HSE06-D3(BJ)//r2SCAN+rVV10 gives the ligand transfer F* + Al(C2H5)3 → C2H5* + AlF(C2H5)2, which hands C2H5 to a top Zr atom (originally bonded to 5 F and 3 O) on fluorinated monoclinic ZrO2(-111) surface at a F coverage of 18.0 nm⁻² (1.33 nm² surface cell) (remark: not checked against measurements; the starting site has a lower form; the surface is metastable, as it has a lower form) an energy of the deepest well located, relative to the separated reactants of -2.11 eV and an E(separated products) − E(most strongly bound state found) of 2.12 eV.
HSE06-D3(BJ)//r2SCAN+rVV10 predicts that the ligand transfer F* + BCl3 → Cl* + BFCl2, which hands Cl to a top In atom (originally bonded to 3 O and 3 F) on F-covered bixbyite In2O3(111) with 3.4 F atoms per nm² (1.78 nm² surface cell) (remark: not checked against measurements) has an energy of the deepest well located, relative to the separated reactants of -3.17 eV and an E(separated products) − E(most strongly bound state found) of 2.05 eV.